Simulation summary

CH₂C on the (100) surface of iridium was studied in optB88-vdW//rev-vdW-DF2 (remark: the same calculation in rev-vdW-DF2 missed its lab check), where its formation energy ΔE_f with respect to gaseous CH₄ and H₂ equals 1.44 eV.